Calculated properties

When V_Si in 4H-SiC (4H, Si(k) site, q = +2, defect concentration 1×10²⁰ cm⁻³, free-carrier scattering neglected) is calculated with PBEsol (partly with r2SCAN force constants) + T-matrix and Boltzmann transport (remark: the same calculation in r2SCAN missed its lab check on dopants that give free carriers; the defect's scattering is probably a little low; the change in the bonds probably reaches beyond the atoms calculated; rough, as its electronic state depends on the k-points; a lower structure may have been missed; this charge state may not be the stable one; sensitive to a small gap between the defect's levels), the mean phonon-defect scattering rate (2 THz) is 2.1 ns⁻¹, the mean phonon-defect scattering rate (3 THz) is 11 ns⁻¹, the mean phonon-defect scattering rate (4 THz) is 37 ns⁻¹, the mean phonon-defect scattering rate (6 THz) is 200 ns⁻¹, the mean phonon-defect scattering rate (8 THz) is 250 ns⁻¹ and the mean phonon-defect scattering rate (12 THz) is 150 ns⁻¹.